Simulation summary

single gas-phase pair of neutral Sr and Ba atoms, lowest-lying electronic state obtained | scalar-relativistic r2SCAN | energy gap between the two lowest electronic configurations found at 0.35 Å 0.33 eV | energy gap between the two lowest electronic configurations found at 0.6 Å 0.59 eV | energy gap between the two lowest electronic configurations found at 0.7 Å 0.48 eV | energy gap between the two lowest electronic configurations found at 0.9 Å 0.12 eV | energy gap between the two lowest electronic configurations found at 1 Å 0.45 eV | energy gap between the two lowest electronic configurations found at 1.1 Å 0.45 eV
single gas-phase pair of neutral Sc and Ru atoms, lowest-lying electronic state obtained | scalar-relativistic r2SCAN | energy gap between the two lowest electronic configurations found at 0.3 Å 0.41 eV | energy gap between the two lowest electronic configurations found at 0.35 Å 0.01 eV | energy gap between the two lowest electronic configurations found at 0.45 Å 0.93 eV | energy gap between the two lowest electronic configurations found at 0.5 Å 0.69 eV | energy gap between the two lowest electronic configurations found at 0.6 Å 0.59 eV | energy gap between the two lowest electronic configurations found at 1.8 Å 0.21 eV
single gas-phase pair of neutral Cd and Cs atoms, lowest-lying electronic state obtained | scalar-relativistic r2SCAN | energy gap between the two lowest electronic configurations found at 1.8 Å 0.85 eV | energy gap between the two lowest electronic configurations found at 2 Å 0.69 eV | energy gap between the two lowest electronic configurations found at 2.2 Å 0.55 eV | energy gap between the two lowest electronic configurations found at 2.4 Å 0.41 eV | energy gap between the two lowest electronic configurations found at 2.6 Å 0.27 eV | energy gap between the two lowest electronic configurations found at 2.8 Å 0.12 eV
an isolated pair of neutral As and La atoms, lowest electronic state found | scalar-relativistic r2SCAN | energy gap between the two lowest electronic configurations found at 0.5 Å 0.56 eV | energy gap between the two lowest electronic configurations found at 0.7 Å 0.09 eV | energy gap between the two lowest electronic configurations found at 0.8 Å 0.61 eV | energy gap between the two lowest electronic configurations found at 0.9 Å 0.77 eV | energy gap between the two lowest electronic configurations found at 1 Å 0.74 eV | energy gap between the two lowest electronic configurations found at 1.1 Å 0.67 eV
an isolated pair of neutral Xe and Hg atoms, lowest electronic state found | scalar-relativistic r2SCAN | energy gap between the two lowest electronic configurations found at 0.45 Å 0.42 eV | energy gap between the two lowest electronic configurations found at 0.5 Å 0.01 eV | energy gap between the two lowest electronic configurations found at 0.6 Å 0.91 eV | energy gap between the two lowest electronic configurations found at 0.7 Å 0.27 eV | energy gap between the two lowest electronic configurations found at 0.8 Å 0.45 eV | energy gap between the two lowest electronic configurations found at 0.9 Å 0.55 eV
an isolated pair of neutral Ar and Sc atoms, lowest electronic state found | scalar-relativistic r2SCAN | energy gap between the two lowest electronic configurations found at 1 Å 0.17 eV | energy gap between the two lowest electronic configurations found at 1.1 Å 0.03 eV | energy gap between the two lowest electronic configurations found at 1.2 Å 0.36 eV | energy gap between the two lowest electronic configurations found at 1.3 Å 0.22 eV | energy gap between the two lowest electronic configurations found at 1.4 Å 0.16 eV | energy gap between the two lowest electronic configurations found at 1.5 Å 0.16 eV
single gas-phase pair of neutral Na and Pt atoms, lowest-lying electronic state obtained | scalar-relativistic r2SCAN | energy gap between the two lowest electronic configurations found at 2.2 Å 0.25 eV
single gas-phase pair of neutral Ni and Ru atoms, lowest-lying electronic state obtained | scalar-relativistic r2SCAN | energy gap between the two lowest electronic configurations found at 1 Å 0.89 eV | energy gap between the two lowest electronic configurations found at 1.1 Å 0.87 eV | energy gap between the two lowest electronic configurations found at 1.2 Å 0.92 eV | energy gap between the two lowest electronic configurations found at 1.3 Å 0.89 eV | energy gap between the two lowest electronic configurations found at 1.4 Å 0.76 eV | energy gap between the two lowest electronic configurations found at 1.5 Å 0.18 eV
single gas-phase pair of neutral V and Ge atoms, lowest-lying electronic state obtained | scalar-relativistic r2SCAN | energy gap between the two lowest electronic configurations found at 0.45 Å 0.72 eV | energy gap between the two lowest electronic configurations found at 0.5 Å 0.75 eV | energy gap between the two lowest electronic configurations found at 0.8 Å 0.47 eV | energy gap between the two lowest electronic configurations found at 1 Å 0.29 eV | energy gap between the two lowest electronic configurations found at 1.1 Å 0.79 eV | energy gap between the two lowest electronic configurations found at 1.3 Å 0.66 eV
single gas-phase pair of neutral K and Lu atoms, lowest-lying electronic state obtained | scalar-relativistic r2SCAN | energy gap between the two lowest electronic configurations found at 2.2 Å 0.49 eV | energy gap between the two lowest electronic configurations found at 2.4 Å 0.54 eV | energy gap between the two lowest electronic configurations found at 2.6 Å 0.51 eV | energy gap between the two lowest electronic configurations found at 2.8 Å 0.42 eV | energy gap between the two lowest electronic configurations found at 3 Å 0.27 eV | energy gap between the two lowest electronic configurations found at 3.25 Å 0.03 eV
an isolated pair of neutral Y and Cs atoms, lowest electronic state found | scalar-relativistic r2SCAN | energy gap between the two lowest electronic configurations found at 3.25 Å 0.38 eV
single gas-phase pair of neutral Ca and Te atoms, lowest-lying electronic state obtained | scalar-relativistic r2SCAN | energy gap between the two lowest electronic configurations found at 1 Å 0.83 eV | energy gap between the two lowest electronic configurations found at 1.1 Å 0.73 eV | energy gap between the two lowest electronic configurations found at 1.2 Å 0.24 eV | energy gap between the two lowest electronic configurations found at 1.3 Å 0.79 eV | energy gap between the two lowest electronic configurations found at 1.4 Å 0.03 eV | energy gap between the two lowest electronic configurations found at 1.5 Å 0.53 eV
single gas-phase pair of neutral W and Ir atoms, lowest-lying electronic state obtained | scalar-relativistic r2SCAN | energy gap between the two lowest electronic configurations found at 1 Å 0.11 eV | energy gap between the two lowest electronic configurations found at 1.1 Å 0.02 eV | energy gap between the two lowest electronic configurations found at 1.2 Å 0.04 eV | energy gap between the two lowest electronic configurations found at 1.3 Å 0.28 eV | energy gap between the two lowest electronic configurations found at 1.4 Å 0.60 eV | energy gap between the two lowest electronic configurations found at 1.5 Å 0.64 eV
an isolated pair of neutral Re and Pt atoms, lowest electronic state found | scalar-relativistic r2SCAN | energy gap between the two lowest electronic configurations found at 1.1 Å 0.18 eV | energy gap between the two lowest electronic configurations found at 1.2 Å 0.05 eV | energy gap between the two lowest electronic configurations found at 1.3 Å 0.01 eV | energy gap between the two lowest electronic configurations found at 1.4 Å 0.26 eV | energy gap between the two lowest electronic configurations found at 1.5 Å 0.40 eV | energy gap between the two lowest electronic configurations found at 1.6 Å 0.33 eV
single gas-phase pair of neutral Rb and Pd atoms, lowest-lying electronic state obtained | scalar-relativistic r2SCAN | energy gap between the two lowest electronic configurations found at 0.3 Å 0.42 eV | energy gap between the two lowest electronic configurations found at 0.35 Å 0.86 eV | energy gap between the two lowest electronic configurations found at 0.4 Å 0.55 eV | energy gap between the two lowest electronic configurations found at 0.5 Å 0.12 eV | energy gap between the two lowest electronic configurations found at 0.7 Å 0.87 eV
an isolated pair of neutral Sc and Mo atoms, lowest electronic state found | scalar-relativistic r2SCAN | energy gap between the two lowest electronic configurations found at 1.8 Å 0.73 eV | energy gap between the two lowest electronic configurations found at 2 Å 0.72 eV